1. rhombohedral Gd$_{9}$Ti$_{6}$NbO$_{28}$ (R$\bar{3}$m, #166): hybrid DFT (HSE06) calculated electronic band gap 4.39 eV
2. trigonal CaBi$_{2}$O$_{6}$ (P$\bar{3}$1m, #162): hybrid DFT (HSE06) calculated electronic band gap 2.63 eV
3. beta-GeSe2 (P21/c): HSE06+D3 calculated electronic band gap 2.42 eV; vs measured: band gap = 2.5 eV (crystalline)
4. tetragonal Lu$_{2}$ScAl$_{5}$O$_{12}$ (I4$_{1}$/acd, #142): DFT (r2SCAN) calculated electronic band gap 4.58 eV
5. tetragonal Li$_{2}$BaSiTe$_{4}$ (I$\bar{4}$2m, #121): hybrid DFT (HSE06) calculated electronic band gap 1.36 eV
6. Mg2TaN3 (C2/c): HSEsol calculated electronic band gap 1.54 eV
7. rhombohedral CaAl$_{9}$Bi$_{2}$Sb$_{7}$Te (R3m, #160): hybrid DFT (HSE06) calculated electronic band gap 1.13 eV
8. hexagonal NbC$_{8}$ (P6/mmm, #191): DFT-PBEsol calculated electronic band gap 0.00 eV
9. LiNbIrGa (F-43m): hybrid DFT (HSE06) calculated electronic band gap 1.00 eV
10. Hg6Cd (R-3): DFT (r2SCAN) calculated electronic band gap 0.00 eV
11. trigonal AlSiAs (P3m1, #156): DD-r²SCANH with spin-orbit coupling calculated electronic band gap 1.73 eV
12. orthorhombic Ga$_{3}$GeSbAs$_{2}$ (Imm2, #44): DFT (r2SCAN) calculated electronic band gap 0.39 eV
13. tetragonal Co$_{3}$AlO$_{6}$ (I4$_{1}$/amd, #141): DFT (r2SCAN) calculated electronic band gap 1.01 eV
14. SOF2 (Cm): HSE06+D3 calculated electronic band gap 7.06 eV
15. Cu2DyBS4 (P3121): DFT (r2SCAN) (remark: 4f levels left out) calculated electronic band gap 1.30 eV
16. FeZnGaGe (P42nm): hybrid DFT (HSE06) calculated electronic band gap 0.09 eV
17. rhombohedral Ca$_{3}$As$_{2}$O$_{6}$ (R$\bar{3}$, #148): G0W0 with spin-orbit coupling calculated electronic band gap 5.78 eV
18. orthorhombic Ca$_{2}$Pb (dicalcium plumbide) (Pnma, #62): hybrid DFT (HSE06) calculated electronic band gap 0.37 eV; vs measured: band gap = 0.46 eV (PbCl2 type)
19. AlGaOs3Si3 (P-1): DFT (r2SCAN) calculated electronic band gap 0.70 eV
20. cubic Ni$_{3}$Sb (Pm$\bar{3}$m, #221): DFT (r2SCAN) calculated electronic band gap 0.00 eV
21. cubic Be$_{4}$SeS$_{3}$ (P$\bar{4}$3m, #215): hybrid DFT (HSE06) calculated electronic band gap 3.55 eV
22. monoclinic GdLuO$_{3}$ (C2, #5): DFT (r2SCAN) calculated electronic band gap 4.04 eV
23. rhombohedral In$_{2}$TaNbO$_{6}$ (R3, #146): hybrid DFT (HSE06) calculated electronic band gap 2.19 eV
24. hexagonal RaZrSe$_{3}$ (P6$_{3}$cm, #185): hybrid DFT (HSE06) calculated electronic band gap 0.46 eV